Simulation summary

A Zn atom (bonded to 4 O and 1 H; to 5 O without the defect; 1.85 Å from the defect) at an O vacancy holding one H (charge -1; as H on metal; the missing O was bonded to 1 Ga and 2 Zn; nearest metals Zn at 1.9 Å, Ga at 2.0 Å, Zn at 2.1 Å, Ga at 2.6 Å and Zn at 2.9 Å) in amorphous InGaZnO4 was studied in r²SCAN (remark: such values missed their lab check; a learned potential made the glass; metals trap two of the electrons, and in HSE06 such forms are almost never as stable as charge +1; includes a lasting rearrangement of the glass), where its C_Q(⁶⁷Zn) equals 31.6 MHz and its asymmetry parameter η of the electric field gradient tensor equals 0.53.
a sliding parallel H-MoTe₂ bilayer (initial stacking AbA BcB, final stacking AbA CaC) (under a vertical pressure of 1 GPa, sites lettered from the bottom, anions in capitals) was studied in optB86b-vdW (remark: not checked against measurements), where its in-plane lattice constant held at the single-layer value equals 3.518 Å, its change in the electrostatic potential jump, upper minus lower vacuum equals 142.6 mV, its out-of-plane 2D switchable polarisation (magnitude of ΔP_z/2) equals 0.631 pC/m, its monolayer 2D elastic constant C11 equals 89.4 N/m and its monolayer 2D elastic constant C12 equals 19.7 N/m.
Within ωB97M-V//r2SCAN+rVV10, tricarbonyl(trimethylenemethane)ruthenium adsorbed on a full inhibitor layer of trimethoxy(propyl)silane (bound by Si(nPr)(OMe)3 + H* → SiC5H13O2* + CH4O; 1.6 per nm²), less one molecule per cell, on amorphous Ta₂O₅ with 4.7 OH/nm² (1.27 nm² cell) (remark: not checked against measurements; one patch of a glass that a learned potential made; the slab has a lower form) is found to have a ΔE_ads for the molecularly adsorbed state (negative = stable) of -0.76 eV.
Within LAK on r2SCAN geometries, an In atom (neighbours O at 2.09, 2.12, 2.16, 2.23 and 2.24 Å; nearest metal Ga at 3.16 Å; 4.3 Å from the defect) at an O vacancy (charge +1; the missing O was bonded to 1 In and 2 Ga; nearest metals Ga at 1.8 Å, Ga at 2.1 Å, In at 2.3 Å, In at 3.1 Å and In at 3.5 Å) in amorphous In-Ga oxide (In:Ga = 2:1) (remark: not checked against measurements; a learned potential made the glass; it may ionize in a larger cell; the isotropic part lacks core polarization; this form is never the stable one in HSE06) is found to have an isotropic ¹¹⁵In HFCC of 78.0 MHz, a principal value of A(¹¹⁵In) with the smallest magnitude of 77.0 MHz, a principal ¹¹⁵In hyperfine coupling constant of intermediate magnitude of 78.0 MHz and a largest-magnitude principal value of the ¹¹⁵In hyperfine tensor of 80.0 MHz.
Within HSE06 (relaxed in HSE06), the O-site N dopant in amorphous InGaZnO (In/Ga/Zn = 3/1/1) (at an O site originally bonded to Ga at 2.00 Å, In at 2.19 Å, In at 2.32 Å, In at 2.34 Å, Fermi level at the conduction band minimum, against ½N2 and ½O2) (remark: a learned potential made the glass; not checked against measurements, and a related check on crystals missed; one site in one model) is found to have a formation energy in charge state +1 of 5.71 eV, a formation energy in charge state 0 of 5.02 eV and a formation energy in charge state -1 of 4.09 eV.
Within transition-state theory on HSE06-D3(BJ)//r2SCAN+rVV10 with a CCSD(T) cluster correction, the reaction H* + H* → H2(g) (recombinative desorption) at the two atoms of one dimer (Si-H and Si-H) on otherwise Cl-covered Si(001) with a (2×1) reconstruction (2.36 nm² cell) (remark: r2SCAN+rVV10 missed its lab check on barriers) is found to have a decadic logarithm of the kinetic constant for passing over the barrier, k in s⁻¹, at 400 °C of -7.5, a decadic logarithm of the kinetic constant for passing over the barrier, k in s⁻¹, at 600 °C of -2.7, a decadic logarithm of the kinetic constant for passing over the barrier, k in s⁻¹, at 800 °C of 0.3 and a decadic logarithm of the kinetic constant for passing over the barrier, k in s⁻¹, at 1000 °C of 2.4.
Within rev-vdW-DF2, I loss from HfI₃* to give HfI₂* and I* on the Si-terminated (210) facet of HfSi (axis convention b < c < a) (remark: this method puts whole depositions too far uphill) is found to have a reaction energy at infinite separation of the adsorbed species of 0.57 eV.
C₂H₄ adsorbed on the (110) facet of Mo₃Si with Si as the terminating layer was studied in rev-vdW-DF2 (remark: this method missed its lab check on binding energies), where its Gibbs adsorption energy within the harmonic approximation at 200 °C and 10 Pa equals 0.41 eV, its Gibbs adsorption energy within the harmonic approximation at 300 °C and 10 Pa equals 0.66 eV and its Gibbs adsorption energy within the harmonic approximation at 400 °C and 10 Pa equals 0.90 eV.
a free-standing α-Al₂O₃(112̄0) thin film (corundum, R3̄c, 6 cation layers) (indexed on a 4.8 × 4.8 × 13.0 Å cell, with 4 H2O taken up on each face per 36 Å² cell) was studied in one-shot HSE06 on r2SCAN+rVV10 orbitals and geometries (remark: not checked against measurements; some molecules are loosely bound and turn easily; sensitive to the arrangement of H), where its change in ionization potential relative to the bare film (from the bulk VBM, averaged over both surfaces) equals -2.25 eV.
the gas-phase reaction MoO(NMe2)4 → Mo(O)H(NMe2)3 + MeN=CH2 was studied in r2SCAN-D4//PBE0-D3(BJ) (remark: not checked against measurements), where its enthalpy of reaction at 298 K equals 121.6 kJ/mol.
the reaction TiHNF* → TiHN* + F* on N/Ti-terminated TiN(100) was studied in optB88-vdW//rev-vdW-DF2 (remark: this method puts whole depositions too far uphill), where its reaction energy at infinite separation of the adsorbed species equals 1.17 eV.
Within rev-vdW-DF2, an adlayer of C6H6 on Mo/Si-terminated tetragonal MoSi2(110) (1.61 nm² cell) is found to have a WF at 2.5 per nm² of 3.63 eV, an average net Bader charge on each adsorbate at 2.5 nm^-2 of -0.08 e, a WF at 3.1 per nm² of 3.42 eV, an average net Bader charge on each adsorbate at 3.1 nm^-2 of -0.06 e, a WF at 3.7 per nm² of 3.29 eV and an average net Bader charge on each adsorbate at 3.7 nm^-2 of -0.06 e.
Ti at the [12̄10](101̄2) STGB in hcp Ru (tilt axis [12̄10], boundary plane (101̄2)) (substituting for Ru 1.9 Å from the boundary plane, one solute atom per 0.69 nm²) was studied in r²SCAN (remark: this method missed its lab check), where its segregation energy relative to a substitutional site in bulk Ru (negative = favorable segregation) equals -0.17 eV.
Within RPBE//rev-vdW-DF2, the reaction Nb(CH3)3Cl2(g) + 19/2 SiHCl3(g) → NbSi2(s) + 3 SiCl3CH3(g) + 9/2 SiCl4(g) + 3 H2(g) + 7/2 HCl(g) (remark: this method missed its lab check, putting depositions too far uphill) is found to have an electronic reaction energy ΔE_r of -0.97 eV, a free energy of reaction, ΔG_r, at 200 °C and a partial pressure of 1 bar for each gas of -2.32 eV, a free energy of reaction, ΔG_r, at 300 °C and a partial pressure of 1 bar for each gas of -2.58 eV and a free energy of reaction, ΔG_r, at 400 °C and a partial pressure of 1 bar for each gas of -2.83 eV.
Within r2SCAN-D4//ωB97X-D3(BJ), dissociative electron attachment to gas-phase GeCl₃(NC₄H₈) yielding Cl⁻ and GeCl₂(NC₄H₈) (ligand: pyrrolidino) (remark: not checked against measurements) is found to have a thermodynamic threshold (T = 0 K) of 0.09 eV.
C on O's site next to Ge on Si's site in alpha-quartz SiO2 (P3221) (charge 0, spin 1, about C1 symmetry, nucleus: O with 2 Si at 1.61 to 1.62 Å, 2.78 Å from the atom with the most spin) was studied in PBEsol on HSE06 geometries, where its isotropic hyperfine interaction with the oxygen-17 nucleus equals -1.23 MHz, its A_dip(¹⁷O) (A∥ = A_iso + 2A_dip) equals -2.70 MHz, its quadrupolar coupling constant χ of oxygen-17 equals -4.86 MHz and its ∫(ρ↑ − ρ↓) dV over the atom's Voronoi cell equals 0.038 electrons.